Simulation summary

NaN3 in R-3m, O substituting for N (4-fold site), 1 in 39 / BEEF-vdW / net μ_spin per cell 1 μB / largest single-site spin moment (m_max) 0.354 μB
TaFeMg₂O₆ in R3, Cl_O (site 1 of 2), 2.38% Cl / HISS (remark: not the ground state) / net μ_spin per cell 34 μB / largest single-site spin moment (m_max) 4.208 μB
Hg2Zn3S3Se2 in R3m, neutral Zn interstitial, 40-atom cell / PBEsol+U / net μ_spin per cell 0.000 μB / largest single-site spin moment (m_max) 0.000 μB
HgCu₂SiS₄ in Pmn2₁, Tl_Hg, 1 in 4 / PBEsol (remark: doubtful) / net μ_spin per cell 0.329 μB / largest single-site spin moment (m_max) 0.049 μB
NaBa4B3N6 in Im-3m, K substituting for Ba, 1 in 16 / N12 (remark: doubtful: the moment doesn't fit the electron count, so bands are partly filled on this k-mesh) / net μ_spin per cell 0.580 μB / largest single-site spin moment (m_max) 0.020 μB
K2UO4 in Cmmm, Nb substituting for U, 12.5% Nb / r²SCAN / net μ_spin per cell 1 μB / largest single-site spin moment (m_max) 0.206 μB
In2Ga2S3Te in Pm, Pb substituting for In (6-fold site), 1 in 8 / PBEsol+D3(BJ) / net μ_spin per cell 0.996 μB / largest single-site spin moment (m_max) 0.230 μB
Cs4RhO4 in I4/m, N substituting for O, 1 in 16 / optPBE-vdW (remark: not the ground state) / net μ_spin per cell 9 μB / largest single-site spin moment (m_max) 1.556 μB
ScYN₂ in C2, V_Sc[0] (site 3 of 3), 36-atom cell / EV93 (remark: doubtful: the moment doesn't fit the electron count, so bands are partly filled on this k-mesh) / net μ_spin per cell 1.632 μB / largest single-site spin moment (m_max) 0.204 μB
Cu₂BaO₂ in I4₁/amd, As_O, 1 in 12 / PBEsol / net μ_spin per cell 0.984 μB / largest single-site spin moment (m_max) 0.165 μB
MnTa₃Se₈ in Imm2, P_Se (site 4 of 4), 1 in 16 / HSE06 (remark: not the ground state) / net μ_spin per cell 7.127 μB / largest single-site spin moment (m_max) 3.632 μB
CoLi₂GeS₄ in Pc, Al_Co, 1 in 4 / r2SCAN+rVV10 / net μ_spin per cell 8 μB / largest single-site spin moment (m_max) 2.361 μB
GaBaBO₃F₂ in P6₃/m, Cd_Ga, 1 in 6 / vdW-DF-C09 / net μ_spin per cell 1 μB / largest single-site spin moment (m_max) 0.171 μB
chalcopyrite AgInS2 in I-42d, Bi substituting for S, 1 in 16 / mTASK / net μ_spin per cell 1 μB / largest single-site spin moment (m_max) 0.370 μB
Sc2MnTeO8 in Cmmm, Se substituting for Te, 1 in 4 / r2SCAN+rVV10 / net μ_spin per cell 12 μB / largest single-site spin moment (m_max) 2.642 μB
cubic TiSrO₃ in Pm3̄m, Ir_Sr, 1 in 8 / BLYP (remark: doubtful: the cell's symmetry or starting geometry may have kept it from a lower structure) / net μ_spin per cell 3 μB / largest single-site spin moment (m_max) 2.312 μB